Calculated properties

[PBEsol] α-cristobalite SiO2(101) with 4.9 single silanols per nm², band of the bend of OH bonded to Si (mixed with the Si-O stretch of OH bonded to Si; the lower in wavenumber of 2 such; one mode per cell) at the reacting site after the step O-HfCl3* + H2O2 → O-HfCl2(OOH)* + HCl (earlier: HfCl4 binds at O-H and loses Cl as HCl), 1.6 nm² cell (remark: not checked against measurements; the product may have lower forms; rough, from few k-points): per-cell infrared absorption intensity summed over x and y in the surface plane = 11 km/mol